Calculated properties

r²SCAN run on Al₂V (P6/mmm, #191) finished: density ρ = 4.010 g cm⁻³, average nearest-neighbor distance = 2.558 Å, unit cell dimension a = 4.348 Å, length of lattice vector c = 2.653 Å, avg. NN distance at the V site (14 neighbors) = 2.813 Å